DFT results

Compound, Case, Method, Remark, Pristine-wall migration barrier for the same area of wall [eV]
N substituting for O at the 180° domain wall on (010) in ferroelectric orthorhombic (Pca2_1) Hf0.5Zr0.5O2, "Pbca-type DW (tetragonal-mode reversal, no polar-layer shift), alternating (001) cation planes, charge state -1, 4-coordinate O site at (0.25, 0.25, 0.25) of the nonpolar parent, 53 Å² of DW per defect, DW migration with O crossing the cation plane", LDA on r2SCAN+rVV10 geometries, not checked against measurements, 0.766